Computed values

[r2SCAN] amorphous In-Zn oxide (In:Zn = 1:5), O atom (bonded to 1 In and 3 Zn at 1.95 to 2.19 Å), defect-free, quenched sample 2 (remark: such values missed their lab check; a learned potential made the glass): C_Q(¹⁷O) = -2.50 MHz, quadrupolar asymmetry = 0.86